According to rev-vdW-DF2, adsorbed CHCCCHCO on Ir(100) has a q$_{Bader}$(ads) of -0.64 e, a work function change upon adsorption at one adsorbate per 1.19 nm² of -0.32 eV and a highest harmonic wavenumber of the adsorbate of 3022 cm^-1.
According to HSE, a W substitutional on Hf in ordered Hf$_{0.5}$Zr$_{0.5}$O$_2$ in Pc, no. 7 (polar orthorhombic phase, Hf and Zr in alternate (001) planes, charge +1, spin 1/2, about C1 symmetry, nucleus: O with 1 W at 1.93 Å, 1 Hf at 2.23 Å and 1 Zr at 2.24 Å, 1.93 Å from the atom with the most spin) has an isotropic hyperfine interaction with the oxygen-17 nucleus of -0.19 MHz, a ¹⁷O dipolar hyperfine coupling T (A∥ = a$_{iso}$ + 2T) of -9.47 MHz, a nuclear quadrupole coupling constant of ¹⁷O of 4.09 MHz, a η$_Q$ of 0.27, a site spin magnetisation (Voronoi-cell integration) of 0.060 electrons and an atomic p spin population ρ$_p$ (PAW sphere) of 0.026 electrons.
At the r²SCAN level, Mg migration by the vacancy mechanism in V2N in P-31m (on V's site, paired with a vacancy of V) (remark: this method missed its lab check) shows an activation energy for diffusion with a frozen-in vacancy concentration of 2.48 eV.
At the ωB97M-V/SMD//B3LYP-D4 level, the third transition state in the aqueous oxidation of the Si-Si bond of Si(OH)3-SiH2BH3⁻ (a cluster model of boron-doped silicon) by peracetic acid (3 further explicit waters, etchant at 1 mol/L, multistep oxidation; at this point: Si-O forms, Si-Si breaks, O-O breaks and 2 H transfers) shows a Wiberg bond order (WBO) of the silicon–silicon bond to the leaving group of 0.76, an intrinsic atomic orbital (IAO) charge on the Si center of 1.49 e and an IAO charge q(Si) of the leaving atom of 0.31 e.
At the r2SCAN+rVV10 level, BF3 adsorbed on Si(111), with one Cl on each top Si atom (coverage 0.87 per nm², intact) (remark: not checked against measurements) shows an adsorbate binding energy E$_b$ (more negative = stronger binding) of -0.19 eV.
At the PBEsol on HSE06 geometries level, N on O's site next to Ta on Hf's site in HfO2 in Pca21 (charge +1, spin 1/2, on the O site with 3 Hf at a mean 2.10 Å, about C1 symmetry, nucleus: Hf with 6 O at 2.03 to 2.24 Å and 1 N at 2.26 Å, 2.26 Å from the atom with the most spin) (remark: hardly checked against measurements for such a metal; the electron may be partly the host's own; the isotropic part lacks core polarization) shows an isotropic component of the ¹⁷⁷Hf hyperfine tensor of -14.6 MHz and an axial part (A∥ − A$_{iso}$)/2 of the ¹⁷⁷Hf hyperfine tensor of -0.20 MHz.
According to r2SCAN with a full core hole, an O atom (neighbours In at 2.05 Å (which has 4 O), In at 2.08 Å (5 O), In at 2.13 Å (6 O)) in low-density amorphous structure of InGaZnO$_4$ at 5.24 grams per cubic centimetre (defect-free, quenched sample 8, 1 eV broadening, energy scale calibrated to ZnO's measured peak) (remark: such values missed their lab check; a learned potential made the glass) has an O K-edge absorption threshold (taken at a cross-section of 0.25 Mb) of 531.46 eV, a spectral centroid E$_c$ of the oxygen K-edge absorption in the range 528 to 548 eV of 538.01 eV, a position of the 1st of 2 absorption peaks at the O K edge of 533.1 eV and a photon energy of O K-edge absorption peak 2 of 2 of 537.5 eV.
According to ωB97M-V/SMD//B3LYP-D4, the aqueous cleavage of the Sn-O bond of Sn(CH3)(OH)2-OSn(OH)2CH3 (a cluster model of a tin-oxo resist) by acetic acid (3 further explicit waters, etchant at 1 mol/L, a path on which the metal first binds the new group) (remark: this method missed its lab check; the change with temperature is unreliable; rough, as its top isn't a saddle; the metal has fewer neighbors than in many solids, so may react far more easily than its film; the metal may hold too few waters; ωB97M-V's barriers on metals are below measured ones; forms with a further bridge, which can be much lower, were left out) has a Gibbs free energy barrier at 80 °C (largest rise from the reactants or any preceding minimum) of 35.1 kJ/mol and a log10(k$_{Eyring}$/s⁻¹) per bond at 80 °C with 1 mol/L etchant of 7.7.
At the r²SCAN level, an O atom (bonded to 1 In and 2 Ga; 3.64 Å from the defect) at interstitial H (charge +1; as a hydroxyl; nearest metals Ga at 2.4 Å, In at 2.6 Å, In at 2.7 Å, In at 3.0 Å and Ga at 3.1 Å) in a-InGaO (In:Ga = 1:2) (remark: not checked against measurements; a learned potential made the glass; without the cell's charged background, about 0.2 eV higher per unit of positive charge; with the core hole its sign may differ) shows an O 1s binding energy shift in the initial-state approximation, relative to the O mean in the pristine film of 0.58 eV and an initial-state O 1s core-level binding energy shift relative to the same atom in the defect-free structure of 0.21 eV.
According to r²SCAN, diffusion of the pair of substitutional S and a vacancy on Si sites along the coincidence interface of tetragonal MoSi2(110) with TiN(001) (matched at 6:12 surface cells, rotated by 1.7°, TiN strained by 2.7% and -3.8%) (remark: this method missed its lab check; an idealized interface) has a defect formation energy at the boundary minus that of the same defect in bulk MoSi$_2$ of -2.27 eV.
At the PBEsol ΔSCF on HSE06 geometries level, a Si atom (bonded to 4 O at 1.59 to 1.64 Å; 4.0 Å from the defect's centre; 2.2 Å into the amorphous SiO2 from the interface) at an O dangling bond (backed by one Si) (charge 0; spin moment 1 μB; 4.2 Å into the amorphous SiO2 from the interface) in a stack of SiO2 on Si(111) (remark: atoms' shifts narrowly missed their lab check; one small model of the interface; atoms move off their sites; the defect has rebonded away from its first site; the frozen core made Si's shifts 12% too large in test molecules) shows a Si 2p initial-state shift referenced to the same atom without the defect of 0.18 eV and a final-state contribution to the Si 2p core-level shift relative to the same atom without the defect of 0.04 eV.
At the r2SCAN with half a core hole level, an O atom (of a hydroxyl; neighbours Zn at 2.14 Å (which has 5 O), In at 2.18 Å (5 O), In at 2.36 Å (6 O), In at 2.50 Å (6 O); H at 0.978 Å; 0.98 Å from the defect) at interstitial H (charge +1; as a hydroxyl; nearest metals In at 2.3 Å, In at 2.5 Å, In at 2.6 Å, Zn at 2.7 Å and In at 2.8 Å) in a-In–Ga–Zn–O with cation ratio In:Ga:Zn = 3:2:1 (1 eV broadening, energy scale calibrated to ZnO's measured peak) (remark: such values missed their lab check; a learned potential made the glass) shows an O K-edge absorption threshold (taken at a cross-section of 0.25 Mb) of 533.48 eV, a spectral centroid E$_c$ of the oxygen K-edge absorption in the range 528 to 548 eV of 540.21 eV, a position of the 1st of 3 absorption peaks at the O K edge of 534.8 eV, a photon energy of O K-edge absorption peak 2 of 3 of 539.1 eV and an O K-edge absorption peak energy (3rd of 3 peaks) of 540.8 eV.
According to HISS, an Au substitutional on Ti in antiferrodistortive strontium titanium oxide (net spin 1 μB at charge -2 and 0 μB at charge -3) (remark: one charge is never the lowest (negative U); depends on the cell's size; may include a distortion of the host itself) has a mass-weighted atomic displacement between the relaxed -2 and -3 charge states of 15.29 amu^½ Å and a largest atomic displacement between the -2 and -3 charge states of 0.93 Å.
At the r²SCAN level, an extra Ni atom in amorphous SrTiO3 (charge +3, mean over cells' lowest sites) (remark: this method missed its lab check; a learned potential made the glass) shows a d$_{NN}$ of Ni of 1.81 Å.
According to LAK on r2SCAN geometries, an O atom (bonded to 1 In and 2 Ga; 2.80 Å from the defect) at an O vacancy with two H 4.0 and 5.8 Å away (charge +2; as one H on metal and a hydroxyl; the missing O was bonded to 3 Ga; the metals nearest to the vacant site are Ga at 2.1 Å, Ga at 2.2 Å, Ga at 2.6 Å, Ga at 2.8 Å and Ga at 3.0 Å) in a-InGaO (In:Ga = 1:5) (remark: such values missed their lab check; a learned potential made the glass; includes a lasting rearrangement of the glass) has a ¹⁷O quadrupolar coupling constant C_Q of 5.67 MHz.
According to r2SCAN+rVV10, the etch step (*N)2SiF2 + HF(g) + NH3(g) → (*N)SiF3 + *NH + NH3(g) (HF breaking the Si-N back bond, with NH3 as the proton's relay; once the site has reacted with 1 HF) on non-crystalline Si$_3$N$_4$ with surface concentrations [NH$_2$] = 4.3 nm⁻² and [NH] = 4.3 nm⁻² (at the Si that starts bonded to F at 1.59, F at 1.61, N at 1.73 and N at 1.75 Å, whose 1.75 Å bond breaks, 1.16 nm² cell) (remark: this method missed its lab check on barriers; a lower path may exist; a proton is already shared or passed in the adsorbed state; its edge-sharing tetrahedra may be unusually reactive; one patch of a glass that a learned potential made; one site of one small amorphous model; the surface is metastable, as it has a lower form) has an energy barrier from the adsorbed reactants to the transition state of 1.30 eV.